Simulation summary

compound  system  theory  remark  result
Si-CH3-capped amorphous SiO2 with 4.1 groups per nm²  one impact of a neutral 25 eV Kr atom, normal incidence, aimed 0.1 Å from the highest Si atom, on a line passing 1.28 Å from H 1.7 Å above the top and 1.40 Å from C 0.8 Å above the top, slab at 0 K  r2SCAN molecular dynamics  not checked against measurements; one trajectory, not a mean; a learned potential made the glass  number of ruptured slab bonds left unhealed between the remaining atoms after relaxation 0.00; number of bonds created between the surviving slab atoms after relaxation 0.00
(2×1)-O phase on Mo(110), with half a monolayer of O in threefold hollow sites  one impact of a neutral 25 eV Ar atom, normal incidence, aimed 0.1 Å from the middle of the widest gap between the top atoms, path passing 1.57 Å from Mo 0.1 Å below the top and 1.60 Å from Mo 0.1 Å below the top, slab at 0 K  r2SCAN molecular dynamics  not checked against measurements; one trajectory, not a mean  number of broken bonds remaining in the slab 0.00
unsupported ML h-BN  one impact of a neutral 5 eV O atom, incident along the normal, aimed at a point 0.1 Å from the highest B atom, on a line that passes 0.10 Å from B at the top and 1.38 Å from N at the top, slab at 0 K  r2SCAN molecular dynamics  not checked against measurements; one trajectory, not a mean  number of broken bonds remaining in the slab 0.00